First-principles data

r2SCAN+rVV10 predicts that a gain peak (mostly the twist of CH2 bonded to C and Ir) in the infrared difference spectrum (after less before, reacting groups only, field normal to the surface, 20 cm-1 line width) of the step Pt(MeCp)Me3 → C9H15Pt* + H* (Pt(MeCp)Me3 dissociates at a C-H bond of the ring's methyl) on Ir(111)-(2×2)-O (fcc hollow, 1/4 ML) (computational cell 1.0 nm² in area) (remark: not checked against measurements; the product may have lower forms) has an IR intensity increase ΔI per cell, as one line of the same peak height of 1.0 km/mol.

r2SCAN+rVV10 gives a gain peak (mostly the O-H stretch of OH bonded to Al and In) in the infrared difference spectrum (after less before, reacting groups only, field normal to the surface, 20 cm-1 line width) of the step O-H* + O-AlCl2* → (O)2AlCl* + HCl (earlier: AlCl3 monomer binds at O-H and loses Cl as HCl) on OH-terminated amorphous InGaZnO4 (6.9 OH nm⁻²) (computational cell 1.2 nm² in area) (remark: not checked against measurements; one small patch, and a learned potential made the glass; other bonds also changed, which the equation doesn't show; the product may have lower forms) an IR intensity increase ΔI per cell, as one line of the same peak height of 18 km/mol.

r2SCAN+rVV10 gives a gain peak (mostly the O-H stretch of hydrogen-bonded OH bonded to Si; the higher in wavenumber of 2 such) in the infrared difference spectrum (after less before, reacting groups only, field normal to the surface, 20 cm-1 line width) of the step O-H* + RuCpEt(CO)2 → O-Ru(C5H5)(CO)2* + C2H6 on Q³ α-cristobalite SiO2(101) surface (4.9 SiOH nm⁻²) (computational cell 1.6 nm² in area) (remark: not checked against measurements; the product may have lower forms) an IR intensity increase ΔI per cell, as one line of the same peak height of 5.6 km/mol.

r2SCAN+rVV10 gives a gain peak (mostly the rock of CH3 bonded to N) in the infrared difference spectrum (after less before, reacting groups only, field normal to the surface, 20 cm-1 line width) of the step SiMe3(NMe2) → SiMe3* + NMe2* on clean W(110) surface (computational cell 1.1 nm² in area) (remark: not checked against measurements; the product may have lower forms) an IR intensity increase ΔI per cell, as one line of the same peak height of 4.1 km/mol.

r2SCAN+rVV10 predicts that a gain peak (mostly the antisymmetric deformation of CH3 bonded to C) in the infrared difference spectrum (after less before, reacting groups only, field normal to the surface, 20 cm-1 line width) of the step Si-H* + Ru(EtCp)(dmpd) → Si-Ru(EtCp)* + Hdmpd (dmpd = 2,4-dimethylpentadienyl) on Si(100)-(2×1), with one H on each dimer atom (1.2 nm² cell) (remark: not checked against measurements; the product may have lower forms) has an IR intensity increase ΔI per cell, as one line of the same peak height of 1.2 km/mol.

r2SCAN+rVV10 gives a gain peak (mostly the C-H stretch of CH3 bonded to two Rh; the higher in wavenumber of 2 such) in the infrared difference spectrum (after less before, reacting groups only, field normal to the surface, 20 cm-1 line width) of the step AlMe3 → AlMe2* + Me* on clean Rh(111) surface (computational cell 1.0 nm² in area) (remark: not checked against measurements; the product may have lower forms) an IR intensity increase ΔI per cell, as one line of the same peak height of 4.0 km/mol.

r2SCAN+rVV10 predicts that a gain peak (mostly the umbrella of CH3 bonded to Si) in the infrared difference spectrum (after less before, reacting groups only, field normal to the surface, 20 cm-1 line width) of the step SiMe3(NMe2) → SiMe3* + NMe2* on Ru(0001) with hcp-site O at one-quarter-monolayer coverage in a (2×2) arrangement (computational cell 1.0 nm² in area) (remark: not checked against measurements; the product may have lower forms) has an IR intensity increase ΔI per cell, as one line of the same peak height of 4.6 km/mol.

r2SCAN+rVV10 gives a gain peak (mostly the antisymmetric deformation of CH3 bonded to Si; the lower in wavenumber of 2 such) in the infrared difference spectrum (after less before, reacting groups only, field normal to the surface, 20 cm-1 line width) of the step SiMe3Cl → SiMe3* + Cl* on TiN(100) (bare) (computational cell 1.2 nm² in area) (remark: not checked against measurements; the product may have lower forms) an IR intensity increase ΔI per cell, as one line of the same peak height of 2.6 km/mol.

r2SCAN+rVV10 predicts that a gain peak (mostly the bend of NH bonded to two Si; the higher in wavenumber of 2 such) in the infrared difference spectrum (after less before, reacting groups only, field normal to the surface, 20 cm-1 line width) of the step N-H* + SiHCl3 → N-SiHCl2* + HCl on β-Si3N4(0001) covered with NH2 (6.0 nm⁻²) and NH (6.0 nm⁻²) (computational cell 1.5 nm² in area) (remark: not checked against measurements; the product may have lower forms) has an IR intensity increase ΔI per cell, as one line of the same peak height of 92 km/mol.

r2SCAN+rVV10 predicts that a gain peak (mostly the O-H stretch of OH bonded to two Hf) in the infrared difference spectrum (after less before, reacting groups only, field normal to the surface, 20 cm-1 line width) of the step O-H* + O-HfCl3* → (O)2HfCl2* + HCl (earlier: HfCl4 binds at O-H and loses Cl as HCl) on OH-terminated amorphous HfO2 (6.7 OH nm⁻²) (computational cell 1.2 nm² in area) (remark: not checked against measurements; one small patch, and a learned potential made the glass; the product may have lower forms) has an IR intensity increase ΔI per cell, as one line of the same peak height of 20 km/mol.

r2SCAN+rVV10 gives a gain peak (mostly the rock of CH3 bonded to N) in the infrared difference spectrum (after less before, reacting groups only, field normal to the surface, 20 cm-1 line width) of the step O-H* + Hf(NMe2)4 → O-Hf(NMe2)3* + HNMe2 on fully OH-covered Si-face 4H-SiC(0001) surface (one OH on each surface Si) (computational cell 1.0 nm² in area) (remark: not checked against measurements; an idealized termination; the product may have lower forms) an IR intensity increase ΔI per cell, as one line of the same peak height of 19 km/mol.

r2SCAN+rVV10 gives a gain peak (mostly the antisymmetric stretch of H bonded to B and Ge) in the infrared difference spectrum (after less before, reacting groups only, field normal to the surface, 20 cm-1 line width) of the step B2H6(g) → BH3* + BH3(g) (at the two atoms of one dimer (bare Ge and bare Ge)) on Ge(001)-(2×1) surface terminated with hydrogen except at the reaction site (computational cell 2.6 nm² in area) (remark: not checked against measurements; the product may have lower forms) an IR intensity increase ΔI per cell, as one line of the same peak height of 15 km/mol.